DFT results

Compound  Space group  Case  Theory  Result  measured
tetragonal ordered KMg0.5Zn0.5F3  P4/mmm, no. 123  -  r²SCAN+rVV10  mass density 3.67 g cm⁻³; E_hull (compound itself excluded from the hull) 1 meV atom⁻¹; atomization energy per atom 4.30 eV per atom  -
antiperovskite MgCo3C  Pm-3m  (100) surface  RPBE  E_ad of N using RPBE -1.29 eV  -
rhombohedral Zn2P2S6 (zinc phosphorus trisulfide)  R-3, no. 148  -  r²SCAN+rVV10  average volume per atom 20 A^3/atom  -
Sr7In3O2  I4/mmm  -  DFT (r2SCAN)  average volume per atom 31 A^3/atom  -
tetragonal ordered W0.4Mo0.6  I4/mmm, no. 139  slab: large  DFT (r2SCAN)  energy of nitrogen adsorption with the regularized-restored SCAN (r²SCAN) functional -2.21 eV; energy of oxygen adsorption with the regularized-restored SCAN (r²SCAN) functional -1.93 eV; E_ads(N) − E_ads(O) (r2SCAN) -0.279 eV  -
double perovskite Ca2InTaO6  -  -  hybrid DFT (HSE06)  calculated min. direct gap 5.85 eV  -
Mg7BeAl16Ge8N32  I-42m  -  r²SCANh  calculated band gap 4.8 eV  -
B1 rubidium iodide  -  -  DFT (r2SCAN)  formation energy -1.7 eV per atom  formation enthalpy = -81.04 kcal/mol (298 K)